DFT results

| Formula | Symmetry | Functional | Result |
|---|---|---|---|
| ScNbB4 | Cmcm | DFT (r2SCAN) | volume 9.5 Å³ per atom |
| potassium hexafluoroarsenate(V) | R3̄m, no. 166 | r2SCAN+rVV10 | density 3.51 g/cm³; cohesive energy 3.85 eV/atom |